{"formula": "OH-terminated amorphous HfO2 (6.7 OH nm⁻²)", "case": "reaction Hf(NMe2)4 → HfC8H24N4(H)* (in which the surface's O-H bond parts, with what it took from the surface in brackets; Hf(NMe2)4 = tetrakis(dimethylamido)hafnium) at a full inhibitor layer of 1,2-ethanedithiol (bound by ethanedithiol + OH* → C2H5S2* + H2O; 3.3 per nm²), 1.19 nm² cell, gas at 10 Pa", "xc": "transition-state theory on HSE06-D3(BJ)//r2SCAN+rVV10", "remark": "not checked against measurements; one patch of a glass that a learned potential made; with estimated vibrations", "log10 of the rate constant from the adsorbed state in s⁻¹ at 250 °C": 7.0}
{"formula": "bare TiN(100) surface", "case": "WOCl4 adsorbed on a full inhibitor layer of butanethiol (bound by BuSH → C4H9S* + ½ H2; 5.6 per nm²), less one molecule per cell,, 1.78 nm² cell", "xc": "transition-state theory on optB88-vdW//r2SCAN+rVV10", "remark": "not checked against measurements; it binds more strongly between the inhibitors; rates may be too high at low temperature; the adsorbed precursor is ionized, so this holds only at about one per cell; the reference layer relaxed to a lower form; with estimated vibrations", "Arrhenius E_a for molecular desorption at 400 °C [eV]": 0.90, "log10 of the rate coefficient for molecular desorption in s⁻¹ at 250 °C": 8.0, "log10 of the rate coefficient for molecular desorption in s⁻¹ at 400 °C": 10.0, "log10 of the rate coefficient for molecular desorption in s⁻¹ at 550 °C": 11.2}
{"formula": "bare Cu(111) surface", "case": "reaction Ta(NtBu)(NMe2)3 → C10H26N4Ta* + H* (by C-H scission; Ta(NtBu)(NMe2)3 = (tert-butylimido)tris(dimethylamido)tantalum) at a full inhibitor layer of butanethiol (bound by BuSH → C4H9S* + ½ H2; 6.1 per nm²), less one molecule per cell,, 1.48 nm² cell", "xc": "optB88-vdW//r2SCAN+rVV10", "remark": "not checked against measurements; a product has no bond to the surface, and might desorb; a surface atom is drawn up, over an unknown barrier", "ΔE_rxn (separated reactants → adsorbed products) [eV]": 0.65}
{"formula": "OH-terminated amorphous Al2O3 (7.2 OH nm⁻²)", "case": "reaction O-H* + InCp → O-In* + CpH (InCp = (cyclopentadienyl)indium) at a full inhibitor layer of (dimethylamino)trimethylsilane (bound by SiMe3(NMe2) + H* → SiC3H9* + C2H7N; 2.7 per nm²), 1.11 nm² cell", "xc": "optB88-vdW//r2SCAN+rVV10", "remark": "not checked against measurements; one patch of a glass that a learned potential made; the slab has a lower form", "E_TS relative to the separated reactants [eV]": 0.17, "barrier height measured from the adsorbed state [eV]": 0.89, "shift of the transition-state energy by the inhibitor, inhibited less uninhibited surface, each at its best site [eV]": 0.45, "ΔE_rxn (separated reactants → adsorbed products) [eV]": -0.90, "reaction energy between isolated reactants and isolated products [eV]": -0.35}
{"formula": "methylated amorphous SiO2 with 2.8 Si-CH3/nm² and 1.4 OH/nm² (model of SiOCH)", "case": "reaction O-H* + Ni(dmap)2 → O-Ni(dmap)* + Hdmap (Ni(dmap)2 = bis(1-dimethylamino-2-propoxo)nickel) at a full inhibitor layer of (dimethylamino)trimethylsilane (bound by SiMe3(NMe2) + H* → SiC3H9* + C2H7N; 0.7 per nm²), 1.45 nm² cell, gas at 10 Pa", "xc": "transition-state theory on ωB97M-V//r2SCAN+rVV10", "remark": "not checked against measurements; an unconfirmed saddle; one patch of a glass that a learned potential made; the slab may have a lower form; with estimated vibrations", "log₁₀ of the net reaction rate per surface site (s⁻¹) at 150 °C, side reactions ignored": -1.4, "log₁₀ of the net reaction rate per surface site (s⁻¹) at 250 °C, side reactions ignored": 0.0, "log₁₀ of the net reaction rate per surface site (s⁻¹) at 350 °C, side reactions ignored": 0.9}
{"formula": "bare W(110) surface", "case": "reaction C6H9* + H2 → BuCCH + H* at a full inhibitor layer of 1-hexyne (bound by BuCCH → C6H9* + ½ H2; 5.4 per nm²), 1.48 nm² cell, gas at 10 Pa", "xc": "transition-state theory on rev-vdW-DF2//r2SCAN+rVV10", "remark": "r2SCAN+rVV10 missed its lab check on layers' densities and losses; a barrierless path may exist; a higher saddle may lie on the way; a lower path may exist; the loss may only thin the layer; the saddle may be that of another motion", "log₁₀ of the net reaction rate per surface site (s⁻¹) at 150 °C, side reactions ignored": -24.9, "log₁₀ of the net reaction rate per surface site (s⁻¹) at 250 °C, side reactions ignored": -16.4, "log₁₀ of the net reaction rate per surface site (s⁻¹) at 350 °C, side reactions ignored": -11.9, "log₁₀ of the net reaction rate per surface site (s⁻¹) at 450 °C, side reactions ignored": -9.0}
{"formula": "bare Ru(0001) surface", "case": "reaction HfCl4 → HfCl3* + Cl* at a full inhibitor layer of butylsilane (bound by SiH3(nBu) → SiC4H10* + H2; 6.3 per nm²), less one molecule per cell,, 1.57 nm² cell", "xc": "r2SCAN+rVV10", "remark": "the inhibitors move aside, over an unknown barrier; the reference layer relaxed to a lower form", "Bader partial charge on the reacting Hf atom in the transition-state structure [e]": 2.09, "Bader partial charge on the reacting Cl atom in the transition-state structure [e]": -0.55}
{"formula": "OH-terminated a-MoO3 (4.1 OH/nm²) as a model for molybdenum native oxide", "case": "reaction Ru(PhEt)(Et-chd) → C16H21Ru* + H* (by C-H scission; Ru(PhEt)(Et-chd) = (1-ethyl-1,4-cyclohexadiene)(ethylbenzene)ruthenium), 1.46 nm² cell", "xc": "optB88-vdW//r2SCAN+rVV10", "remark": "not checked against measurements; one patch of a glass that a learned potential made", "ΔE_rxn (separated reactants → adsorbed products) [eV]": -1.69}
{"formula": "Si(100)-(2×1), with one NH2 and one H on each dimer, and every NH2 on the same side of the row", "case": "reaction Si-H* + Ru(dmbd)(CO)3 → Si-Ru(CO)3(dmbd·H)* (Ru(dmbd)(CO)3 = tricarbonyl(2,3-dimethylbutadiene)ruthenium), 1.18 nm² cell", "xc": "r2SCAN+rVV10", "final-state (FS) bond length of the new H–C bond [angstrom]": 1.13, "final-state (FS) bond length of the new Ru–Si bond [angstrom]": 2.56}
{"formula": "bare Mo(110) surface", "case": "reaction MoF6 → MoF5* + F* at a full inhibitor layer of pyridine (bound by pyridine → C5H4N* + ½ H2; 4.6 per nm²), 1.54 nm² cell, gas at 10 Pa", "xc": "transition-state theory on r2SCAN+rVV10", "remark": "not checked against measurements; each molecule is taken to wait as the bound ion; from a constrained structure, not a true saddle; the adsorbed precursor is ionized, so this holds only at about one per cell; the product can fall back, so it assumes a further step that takes 1 s; the top may be a constrained point on the way into the layer; with estimated vibrations", "log₁₀ of the net reaction rate per surface site (s⁻¹) at 250 °C, side reactions ignored": -7.1, "log₁₀ of the net reaction rate per surface site (s⁻¹) at 400 °C, side reactions ignored": -5.7, "log₁₀ of the net reaction rate per surface site (s⁻¹) at 550 °C, side reactions ignored": -4.8}
{"formula": "amorphous Si3N4 with 4.3 × 10¹⁴ F/cm² and 4.3 × 10¹⁴ NH/cm²", "case": "reaction Hf(OtBu)4 → Hf(OtBu)3* + OtBu* (opening one of the surface's Si-N bonds; Hf(OtBu)4 = tetrakis(tert-butoxo)hafnium), 1.16 nm² cell, gas at 10 Pa", "xc": "transition-state theory on rev-vdW-DF2//r2SCAN+rVV10", "remark": "this method missed its lab check on sticking probabilities; a higher saddle may lie on the way; crowded by its periodic images; its edge-sharing tetrahedra may be unusually reactive; one patch of a glass that a learned potential made; the product can fall back, so it assumes a further step that takes 1 s; the slab has a lower form; with estimated vibrations", "log₁₀ of the net reaction rate per surface site (s⁻¹) at 150 °C, side reactions ignored": -10.0, "log₁₀ of the net reaction rate per surface site (s⁻¹) at 250 °C, side reactions ignored": -11.6, "log₁₀ of the net reaction rate per surface site (s⁻¹) at 350 °C, side reactions ignored": -12.7, "log₁₀ of the net reaction rate per surface site (s⁻¹) at 450 °C, side reactions ignored": -13.5}